{"compound": "atomic P on the Si-terminated hexagonal MoSi2(10-11) surface", "system": "1.4 P atoms/nm², most stable site", "method": "rev-vdW-DF2", "P vib. freq. (fixed host, min. of 3 modes) [cm^-1]": 158, "ν_mid(P) (middle of 3 modes, fixed host) [cm^-1]": 227, "P vibrational frequency (highest of three modes, frozen lattice) [cm^-1]": 300}
{"compound": "subsurface interstitial P under the Si-terminated NbSi2(10-12) surface", "system": "1.0 P atoms/nm², most stable site up to 2.15 Å deep", "method": "rev-vdW-DF2", "remark": "a host atom moved far off its site; metastable, as a structure with a displaced host atom lies over 1 eV lower", "P vib. freq. (fixed host, min. of 3 modes) [cm^-1]": 203, "ν_mid(P) (middle of 3 modes, fixed host) [cm^-1]": 253, "P vibrational frequency (highest of three modes, frozen lattice) [cm^-1]": 429}